| Compound | Space group | Case | Theory | Calculated E_g [eV] |
|---|---|---|---|---|
| Pt2Si3 | P63/mmc, no. 194 | at 12 GPa | DFT-LDA | 0.00 |